Computed values

1. single O2 molecule on a free-standing nanoporous h-BN monolayer (one N and its three nearest neighbours removed, 6 pore-edge atoms substituted by O), at the TS for diffusion through the layer: r²SCAN+rVV10 (remark: within the noise) imaginary wavenumber along the path with the sheet held still 86 cm-1
2. one Ar atom on free-standing monolayer h-BN with a four-atom hole (one N and its three neighbours) whose 6 rim atoms each carry one H, at the TS for diffusion through the layer: r²SCAN+rVV10 (remark: within the noise) imaginary wavenumber along the path with the sheet held still 88 cm-1